{"compound": "CGeSi", "space_group": "P-3m1", "method": "r²SCAN", "average volume per atom [Å3/atom]": 16.2}